## amorphous SiO$_2$ with 4.1×10¹⁴ OH/cm², reaction [C4H7O2]* + Hf(NMe2)4 → NMe2* + [C4H7O2]Hf(NMe2)3 (Hf(NMe2)4 = tetrakis(dimethylamido)hafnium) at a full inhibitor layer of butanoic acid (bound by nPrCOOH + OH* → C4H7O2* + H2O; 3.4 per nm²), simulation cell cross-section 1.45 nm²
r²SCAN+rVV10 results
remark: an unconfirmed saddle; one patch of a glass that a learned potential made; the slab has a lower form
reacting Hf-O distance at the transition state: 3.57 Å
reacting N-Si distance at the transition state: 2.74 Å
reacting Hf-N distance at the transition state: 2.18 Å
reacting O-Si distance at the transition state: 1.66 Å

## amorphous HfO$_2$ with 6.7×10¹⁴ OH/cm², reaction HfCl4 → HfCl3* + Cl* at a full inhibitor layer of methanesulfonic acid (bound by MeSO3H + OH* → CH3SO3* + H2O; 4.2 per nm²), less one molecule per cell,, simulation cell cross-section 1.19 nm²
r²SCAN+rVV10 results
remark: one patch of a glass that a learned potential made; the reference layer relaxed to a lower form
shorter of the two reacting Hf-O distances at the TS: 2.19 Å
longer forming-or-breaking Hf-O distance at the TS: 2.38 Å
shorter of the two reacting Cl-Hf distances at the TS: 2.65 Å
longer forming-or-breaking Cl-Hf distance at the TS: 2.96 Å

## a-Si$_3$N$_4$ slab terminated by NH$_2$ (4.3 nm⁻²) and NH (4.3 nm⁻²), reaction [C2H3O2]* + Hf(OiPr)4 → OiPr* + [C2H3O2]Hf(OiPr)3 (Hf(OiPr)4 = tetraisopropoxohafnium) at a full inhibitor layer of acetic acid (bound by AcOH + NH2* → C2H3O2* + NH3; 4.3 per nm²), simulation cell cross-section 1.16 nm²
r²SCAN+rVV10 results
remark: one patch of a glass that a learned potential made; the slab has a lower form
shorter of the two reacting Hf-O distances at the TS: 2.24 Å
longer forming-or-breaking Hf-O distance at the TS: 2.28 Å
shorter of the two reacting O-Si distances at the TS: 1.82 Å
longer forming-or-breaking O-Si distance at the TS: 2.35 Å

## bare (0001) face of ruthenium, reaction [CHO2]* + HfCl4 → Cl* + [CHO2]HfCl3* at a full inhibitor layer of HCOOH (bound by HCOOH → CHO2* + ½ H2; 7.6 per nm²), less one molecule per cell,, simulation cell cross-section 1.57 nm²
r²SCAN+rVV10 results
reacting Hf-O distance at the transition state: 2.19 Å
reacting Hf-Cl distance at the transition state: 3.95 Å
reacting Cl-Ru distance at the transition state: 2.29 Å